Compound	Space group	System	Functional	Atomic volume [Å3/atom]
ordered InSe₀.₇₅S₀.₂₅	#160	(0001) biaxial strain, ε = -1.6%	PBE+D3(BJ)	28.0
Pb₂ZrTiO₆	#107	-1% [100] uniaxial strain	PET-OMat-S (machine-learned potential)	14.2